First-principles data

When LuSi (lutetium monosilicide) (space group Cmcm) is calculated with GGA-PBEsol, the DOS near EF (about ±0.2 eV) is 0.456 states/eV per atom and the average Fermi velocity is 5.110 10⁵ m/s.